r²SCAN, of the electrons alone, at long wavelengths predicts that Tc$_6$Sn$_2$Sb$_3$As$_9$ (C2) has an optical birefringence of 0.073 and a real part of the refractive index of 4.945.

r²SCAN, of the electrons alone, at long wavelengths predicts that Na$_3$AlF$_6$ (R$\bar{3}$) has an optical birefringence of 0.003 and a real part of the refractive index of 1.334. Measurements on Na3AlF6 (P21/c) find a refractive index of 1.35 (at 5000 nm). Measurements on Na3AlF6 (cryolite, monoclinic, P21/c) find a size of the birefringence of 0.001 (at 589 nm, maximum birefringence).

r²SCAN, of the electrons alone, at long wavelengths gives Hf$_3$N$_4$ (R$\bar{3}$m) an optical birefringence of 0.205 and a real part of the refractive index of 2.968.

r²SCAN, of the electrons alone, at long wavelengths predicts that NaYSe$_2$ (R$\bar{3}$m) has an optical birefringence of 0.282 and a real part of the refractive index of 2.326.

r²SCAN, of the electrons alone, at long wavelengths predicts that LiAlI$_4$ (I$\bar{4}$) has an optical birefringence of 0.022 and a real part of the refractive index of 1.856.

r²SCAN, of the electrons alone gives PbLaAgCl6 (P3) an optical birefringence of 0.014 and a real part of the refractive index of 2.093.

r²SCAN, of the electrons alone, at long wavelengths predicts that TlTaOI$_4$ (C2/m) has an optical birefringence of 0.420 and a real part of the refractive index of 2.669.

r²SCAN, of the electrons alone predicts that GeOS (Cmc2$_1$) has an optical birefringence of 0.433 and a real part of the refractive index of 2.031.

r²SCAN, of the electrons alone, at long wavelengths gives K$_2$Pb$_2$O$_3$ (I2$_1$3) an optical birefringence of 0.000 and a real part of the refractive index of 2.201.

r²SCAN, of the electrons alone, at long wavelengths predicts that CsCaLuF$_6$ (F$\bar{4}$3m) has an optical birefringence of 0.000 and a real part of the refractive index of 1.449.

HSE06, of the electrons alone, at long wavelengths predicts that full-Heusler Ba$_2$AuSb has an optical birefringence of 0.000 and a real part of the refractive index of 3.820.

r²SCAN, of the electrons alone, at long wavelengths predicts that LiY3SiSe6S (P21) has an optical birefringence of 0.049 and a real part of the refractive index of 2.732.

r²SCAN, of the electrons alone, at long wavelengths gives CdGaSbS$_4$ (I$\bar{4}$) an optical birefringence of 0.405 and a real part of the refractive index of 3.093.

r²SCAN, of the electrons alone, at long wavelengths gives Cs2 I6 Pd1 (I4/mmm) an optical birefringence of 1.444 and a real part of the refractive index of 2.888.

HSE06, of the electrons alone, at long wavelengths predicts that cubic Mg$_2$Ge has an optical birefringence of 0.000 and a real part of the refractive index of 3.680. In experiments on it, the refractive index is 3.9 (at 550 nm, approximate value).

r²SCAN, of the electrons alone, at long wavelengths predicts that ordered Zr$_{0.5}$Ti$_{0.5}$S$_2$ (P2/m) has an optical birefringence of 1.142 and a real part of the refractive index of 3.320.

r²SCAN, of the electrons alone predicts that CdBe$_2$Br$_6$ (Pmm2) has an optical birefringence of 0.085 and a real part of the refractive index of 1.847.

r²SCAN, of the electrons alone gives 2H-PbI$_2$ (P$\bar{3}$m1) an optical birefringence of 0.315 and a real part of the refractive index of 2.379. When PbI2 (P-3m1) is measured, the refractive index is 2.7.

r²SCAN, of the electrons alone, at long wavelengths predicts that Tl2Bi2SnO6 (P-3) has an optical birefringence of 0.017 and a real part of the refractive index of 2.275.

r²SCAN, of the electrons alone, at long wavelengths gives TlAgTe (Pnma) an optical birefringence of 0.328 and a real part of the refractive index of 3.914.

r²SCAN, of the electrons alone, at long wavelengths gives BaHfSe$_3$ (Pnma) an optical birefringence of 0.053 and a real part of the refractive index of 3.018.

r²SCAN, of the electrons alone, at long wavelengths predicts that K2PdP2 (Cmcm) has an optical birefringence of 0.907 and a real part of the refractive index of 2.617.

r²SCAN, of the electrons alone, at long wavelengths gives cubic Na$_3$PSe$_4$ an optical birefringence of 0.000 and a real part of the refractive index of 2.196.

r²SCAN, of the electrons alone, at long wavelengths predicts that ordered AsTe$_{0.75}$S$_{0.25}$ (C2/c) has an optical birefringence of 0.397 and a real part of the refractive index of 3.256.